zinc at the Σ5 (310)[001] symmetric tilt grain boundary in bcc tungsten (one solute atom per 0.79 nm²) was studied in PBEsol (remark: the same calculation in r2SCAN missed its lab check), where its impurity segregation energy from substitutional solution in bulk tungsten, energetically most favourable site (negative if bound) equals -0.55 eV. Within r2SCAN, Ti at the coincidence interface of W(001) with TiN(001) (substituting on the most compressed W site, one solute atom per 0.80 nm², matched at 8:9 surface cells, rotated by 45°, TiN strained by -0.2% and -0.2%) (remark: not checked against measurements; an idealized interface, with no sites tried inside the TiN) is found to have a segregation energy relative to a substitutional site in bulk W (negative = favorable segregation) of -0.34 eV.